| Compound | Space group | Case | Functional | Result |
|---|---|---|---|---|
| Sc<sub>2</sub>SbSe | R-3m, no. 166 | fixed Sc<sub>2</sub>SbTe cell | PBEsol | density of states within about 0.2 eV of the Fermi energy 0.549 states/eV per atom; mean Fermi velocity ⟨v<sub>F</sub>⟩ 4.364 10⁵ m/s; G<sub>Hill</sub> 34.16 GPa; aggregate Young's modulus Y (VRH) 82.79 GPa; single-crystal elastic constant C11 88.32 GPa; single-crystal elastic constant C12 21.85 GPa |
| Mo<sub>5</sub>V<sub>3</sub> | Cmmm, no. 65 | - | r2SCAN | density of states within about 0.2 eV of the Fermi energy 0.512 states/eV per atom |
| Zr<sub>3</sub>Ta<sub>3</sub>In<sub>2</sub> | I4mm, no. 107 | fixed Ta<sub>3</sub>Nb<sub>3</sub>In<sub>2</sub> cell | SOGGA | density of states within about 0.2 eV of the Fermi energy 0.729 states/eV per atom |
| ScZrP<sub>2</sub> | R-3m, no. 166 | uniaxially strained by +2.4% along [0001] | SG4 | density of states within about 0.2 eV of the Fermi energy 0.377 states/eV per atom; mean Fermi velocity ⟨v<sub>F</sub>⟩ 6.299 10⁵ m/s; strain energy 4.084 meV/atom; tension-positive uniaxial stress 3.164 GPa |
| PbHg<sub>4</sub>SSe<sub>4</sub> | R3m, no. 160 | - | HSE06 | density of states within about 0.2 eV of the Fermi energy 0.173 states/eV per atom |
| WRhNi<sub>2</sub> | I4/mmm, no. 139 | - | LDA | density of states within about 0.2 eV of the Fermi energy 0.706 states/eV per atom; mean Fermi velocity ⟨v<sub>F</sub>⟩ 3.290 10⁵ m/s |
| CaFe2BiO6 | R3 | spins alternating (0001) planes | MS-B86bl | density of states within about 0.2 eV of the Fermi energy 0.465 states/eV per atom; spin polarization near E<sub>F</sub> -0.71 %; highest spin moment of any atom 3.387 μB |
| K2ScRuO6 | Fm-3m | - | PBEsol | density of states within about 0.2 eV of the Fermi energy 0.355 states/eV per atom; G<sub>Hill</sub> 85.36 GPa; aggregate Young's modulus Y (VRH) 213.8 GPa; single-crystal elastic constant C11 298.9 GPa; single-crystal elastic constant C12 66.18 GPa; single-crystal elastic constant C44 69.26 GPa |